Computed values

r2SCAN+rVV10 gives La2OSe2 (space group Cmc21) an occupation n_5d per La atom of 1.5, a DOS-weighted average of E − E_VBM over occupied La 5d states of -2.29 eV, an occupation n_4f per La atom of 0.2, a DOS-weighted average of E − E_VBM over occupied La 4f states of -1.29 eV, an occupation n_2p per O atom of 4.7 and a DOS-weighted average of E − E_VBM over occupied O 2p states of -2.21 eV.
r2SCAN+U+rVV10 predicts that K2CrI4 (potassium chromium iodide) (space group I4/mmm) has an occupation n_3p per K atom of 6.0, a potassium 3p band centre (filled states only, Fermi level at zero) of -14.63 eV, an occupation n_3d per Cr atom of 4.8, a chromium 3d band centre (filled states only, Fermi level at zero) of -2.53 eV, an occupation n_5p per I atom of 5.6 and an iodine 5p band centre (filled states only, Fermi level at zero) of -2.88 eV.
r²SCAN predicts that the La-Ni-Ir-Ga compound La2NiIrGa (space group P4/nmm) has an occupation n_5d per Ir atom of 8.1, an iridium 5d band centre (filled states only, Fermi level at zero) of -2.34 eV, an occupation n_4s per Ga atom of 1.3, a gallium 4s band centre (filled states only, Fermi level at zero) of -6.55 eV, an occupation n_4p per Ga atom of 2.3 and a gallium 4p band centre (filled states only, Fermi level at zero) of -2.25 eV.
r2SCAN+rVV10 gives Pd2IrTe6 (palladium iridium telluride) (space group C2/m) an occupation n_5p per Te atom of 4.1 and a tellurium 5p band centre (filled states only, Fermi level at zero) of -3.27 eV.
r2SCAN+rVV10 predicts that ZnBeTe2 (zinc beryllium telluride) (space group Pna2_1) has an occupation n_3d per Zn atom of 10, a DOS-weighted average of E − E_VBM over occupied Zn 3d states of -7.00 eV, an occupation n_5s per Te atom of 1.6, a DOS-weighted average of E − E_VBM over occupied Te 5s states of -11.30 eV, an occupation n_5p per Te atom of 4.6 and a DOS-weighted average of E − E_VBM over occupied Te 5p states of -2.70 eV.
r²SCAN predicts that Ga2AlCrS6 (space group C2/c) has an occupation n_3p per S atom of 4.7 and a DOS-weighted average of E − E_VBM over occupied S 3p states of -2.96 eV.
r²SCAN gives the La-Zn-Ga compound La3Zn3Ga8 (space group C2/m) an occupation n_5d per La atom of 2.4, a lanthanum 5d band centre (filled states only, Fermi level at zero) of -2.45 eV, an occupation n_4f per La atom of 0.2, a lanthanum 4f band centre (filled states only, Fermi level at zero) of -1.65 eV, an occupation n_3d per Zn atom of 9.9 and a zinc 3d band centre (filled states only, Fermi level at zero) of -7.52 eV.
r²SCAN predicts that Ta2Ni3S8 (tantalum nickel sulfide) (space group Pbam) has an occupation n_3d per Ni atom of 8.6, a DOS-weighted average of E − E_VBM over occupied Ni 3d states of -1.96 eV, an occupation n_5d per Ta atom of 3.8, an occupation n_3p per S atom of 4.5 and a DOS-weighted average of E − E_VBM over occupied S 3p states of -3.28 eV.
r²SCAN predicts that the Pr-Au-Al compound PrAu2Al2 (space group P4/nmm) has an occupation n_5d per Pr atom of 2.2, a praseodymium 5d band centre (filled states only, Fermi level at zero) of -2.19 eV, an occupation n_5d per Au atom of 9.6, a gold 5d band centre (filled states only, Fermi level at zero) of -5.42 eV, an occupation n_3p per Al atom of 2.4 and an aluminum 3p band centre (filled states only, Fermi level at zero) of -3.09 eV.
r²SCAN gives Ti5MnSn3 (space group P63/mcm) an occupation n_3d per Ti atom of 3.0, a titanium 3d band centre (filled states only, Fermi level at zero) of -1.43 eV, an occupation n_3d per Mn atom of 5.9, a manganese 3d band centre (filled states only, Fermi level at zero) of -1.84 eV, an occupation n_5s per Sn atom of 1.4 and a tin 5s band centre (filled states only, Fermi level at zero) of -7.95 eV.
r²SCAN gives MgNi5P3 (magnesium nickel phosphide) (space group Cmcm) an occupation n_3d per Ni atom of 8.9, a nickel 3d band centre (filled states only, Fermi level at zero) of -2.60 eV, an occupation n_3p per P atom of 4.0 and a phosphorus 3p band centre (filled states only, Fermi level at zero) of -5.28 eV.
r²SCAN predicts that ordered Cs0.5Na0.5OsO4 (space group P-3m1) has an occupation n_5p per Cs atom of 6.0, a DOS-weighted average of E − E_VBM over occupied Cs 5p states of -8.43 eV, an occupation n_5d per Os atom of 4.8, a DOS-weighted average of E − E_VBM over occupied Os 5d states of -7.51 eV, an occupation n_2p per O atom of 4.7 and a DOS-weighted average of E − E_VBM over occupied O 2p states of -5.04 eV.
r²SCAN gives the Ca-La-Au compound Ca3La3Au4 (space group Amm2) an occupation n_5d per La atom of 2.4, a lanthanum 5d band centre (filled states only, Fermi level at zero) of -1.97 eV, an occupation n_4f per La atom of 0.2, a lanthanum 4f band centre (filled states only, Fermi level at zero) of -2.10 eV, an occupation n_5d per Au atom of 9.6 and a gold 5d band centre (filled states only, Fermi level at zero) of -4.93 eV.
r²SCAN gives the Sc-Cu-In compound Sc3Cu8In (space group P3m1) an occupation n_3d per Sc atom of 1.9, a scandium 3d band centre (filled states only, Fermi level at zero) of -2.18 eV, an occupation n_3d per Cu atom of 9.7, a copper 3d band centre (filled states only, Fermi level at zero) of -3.33 eV, an occupation n_5s per In atom of 1.3 and an indium 5s band centre (filled states only, Fermi level at zero) of -6.31 eV.
r²SCAN gives the Mg-Co-In compound MgCoIn2 (space group Imm2) an occupation n_3d per Co atom of 8.0, a cobalt 3d band centre (filled states only, Fermi level at zero) of -1.71 eV, an occupation n_5s per In atom of 1.2, an indium 5s band centre (filled states only, Fermi level at zero) of -5.71 eV, an occupation n_5p per In atom of 2.4 and an indium 5p band centre (filled states only, Fermi level at zero) of -3.01 eV.
r²SCAN gives CaYPd5As2 (calcium yttrium palladium arsenide) (space group P4/mmm) an occupation n_4p per As atom of 3.6 and an arsenic 4p band centre (filled states only, Fermi level at zero) of -4.75 eV.
r²SCAN gives CsVO2(NO3)2 (space group P2_12_12_1) an occupation n_5p per Cs atom of 6.0, a DOS-weighted average of E − E_VBM over occupied Cs 5p states of -5.44 eV, an occupation n_3d per V atom of 2.9, a DOS-weighted average of E − E_VBM over occupied V 3d states of -3.32 eV, an occupation n_2p per N atom of 1.8 and a DOS-weighted average of E − E_VBM over occupied N 2p states of -7.56 eV.
r²SCAN predicts that Rb2CuAgH4 (rubidium copper silver hydride) (space group Fddd) has an occupation n_4p per Rb atom of 6.0, a DOS-weighted average of E − E_VBM over occupied Rb 4p states of -11.94 eV, an occupation n_3d per Cu atom of 9.8, a DOS-weighted average of E − E_VBM over occupied Cu 3d states of -1.89 eV, an occupation n_4d per Ag atom of 9.8 and a DOS-weighted average of E − E_VBM over occupied Ag 4d states of -4.20 eV.
r²SCAN gives La2Sc2Sn2O (space group I4/mmm) an occupation n_5d per La atom of 2.1, a lanthanum 5d band centre (filled states only, Fermi level at zero) of -1.95 eV, an occupation n_4f per La atom of 0.1, a lanthanum 4f band centre (filled states only, Fermi level at zero) of -1.45 eV, an occupation n_3d per Sc atom of 1.7 and a scandium 3d band centre (filled states only, Fermi level at zero) of -2.61 eV.
r²SCAN gives TiMoSi (titanium molybdenum silicide) (space group Pnma) an occupation n_3d per Ti atom of 2.9, a titanium 3d band centre (filled states only, Fermi level at zero) of -2.03 eV, an occupation n_4d per Mo atom of 5.4, a molybdenum 4d band centre (filled states only, Fermi level at zero) of -2.80 eV, an occupation n_3p per Si atom of 3.0 and a silicon 3p band centre (filled states only, Fermi level at zero) of -3.67 eV.
r²SCAN predicts that Na2ZnRhF7 (sodium zinc rhodium fluoride) (space group Imma) has an occupation n_3d per Zn atom of 9.9, a DOS-weighted average of E − E_VBM over occupied Zn 3d states of -4.17 eV, an occupation n_4d per Rh atom of 7.1, a DOS-weighted average of E − E_VBM over occupied Rh 4d states of -1.72 eV, an occupation n_2p per F atom of 5.7 and a DOS-weighted average of E − E_VBM over occupied F 2p states of -4.23 eV.
r²SCAN gives beta-ruthenium tetraphosphide (space group P-1) an occupation n_4d per Ru atom of 7.4, a DOS-weighted average of E − E_VBM over occupied Ru 4d states of -2.34 eV, an occupation n_3p per P atom of 3.3 and a DOS-weighted average of E − E_VBM over occupied P 3p states of -4.48 eV.
r2SCAN+rVV10 gives C8H24AsGaSi2 (space group P-1) an occupation n_4s per As atom of 1.4, a DOS-weighted average of E − E_VBM over occupied As 4s states of -9.73 eV, an occupation n_4p per As atom of 3.8, a DOS-weighted average of E − E_VBM over occupied As 4p states of -1.58 eV, an occupation n_1s per H atom of 0.6 and a DOS-weighted average of E − E_VBM over occupied H 1s states of -4.73 eV.
r2SCAN+rVV10 predicts that Ba3Sc2S6 (space group I4/mmm) has an occupation n_5p per Ba atom of 6.0, a DOS-weighted average of E − E_VBM over occupied Ba 5p states of -12.47 eV, an occupation n_3d per Sc atom of 1.7, an occupation n_3p per S atom of 5.1 and a DOS-weighted average of E − E_VBM over occupied S 3p states of -2.10 eV.
r2SCAN+rVV10 predicts that KLiYCl5 (potassium lithium yttrium chloride) (space group C2/c) has an occupation n_3p per K atom of 6.0, a DOS-weighted average of E − E_VBM over occupied K 3p states of -10.93 eV, an occupation n_4d per Y atom of 1.6, an occupation n_3p per Cl atom of 5.6 and a DOS-weighted average of E − E_VBM over occupied Cl 3p states of -1.01 eV.
r²SCAN gives the La-Au-Sn compound La2AuSn2 (space group C2/m) an occupation n_5s per Sn atom of 1.4, a tin 5s band centre (filled states only, Fermi level at zero) of -7.57 eV, an occupation n_5p per Sn atom of 2.9 and a tin 5p band centre (filled states only, Fermi level at zero) of -2.44 eV.
r²SCAN gives Ba2ZnS2F2 (space group P-4m2) an occupation n_2p per F atom of 5.8 and a DOS-weighted average of E − E_VBM over occupied F 2p states of -4.18 eV.
r2SCAN+rVV10 predicts that the Ba-Rh-Bi compound Ba2Rh3Bi5 (space group Ibam) has an occupation n_5p per Ba atom of 6.0, a barium 5p band centre (filled states only, Fermi level at zero) of -13.91 eV, an occupation n_4d per Rh atom of 8.6, a rhodium 4d band centre (filled states only, Fermi level at zero) of -2.21 eV, an occupation n_6s per Bi atom of 1.8 and a bismuth 6s band centre (filled states only, Fermi level at zero) of -11.24 eV.
r²SCAN gives Tl3Cd2SnF9 (thallium cadmium tin fluoride) (space group P-3m1) an occupation n_6s per Tl atom of 1.9, a DOS-weighted average of E − E_VBM over occupied Tl 6s states of -4.18 eV, an occupation n_6p per Tl atom of 0.4, a DOS-weighted average of E − E_VBM over occupied Tl 6p states of -4.40 eV, an occupation n_4d per Cd atom of 9.9 and a DOS-weighted average of E − E_VBM over occupied Cd 4d states of -7.26 eV.
r²SCAN predicts that the Zn-In-Ga compound Zn6InGa2 (space group P4/mmm) has an occupation n_4s per Ga atom of 1.4, a gallium 4s band centre (filled states only, Fermi level at zero) of -6.31 eV, an occupation n_4p per Ga atom of 2.7 and a gallium 4p band centre (filled states only, Fermi level at zero) of -3.69 eV.
r2SCAN+rVV10 predicts that tin monosulfide (SnS) (space group P4/m) has an occupation n_5s per Sn atom of 1.8, a DOS-weighted average of E − E_VBM over occupied Sn 5s states of -5.75 eV, an occupation n_5p per Sn atom of 1.8, an occupation n_3p per S atom of 4.6 and a DOS-weighted average of E − E_VBM over occupied S 3p states of -3.07 eV.
r2SCAN+rVV10 predicts that SrCuCrTe3 (strontium copper chromium telluride) (space group P2_1/m) has an occupation n_3d per Cu atom of 9.8, a DOS-weighted average of E − E_VBM over occupied Cu 3d states of -2.76 eV, an occupation n_3d per Cr atom of 4.8, a DOS-weighted average of E − E_VBM over occupied Cr 3d states of -2.84 eV, an occupation n_5s per Te atom of 1.8 and a DOS-weighted average of E − E_VBM over occupied Te 5s states of -11.69 eV.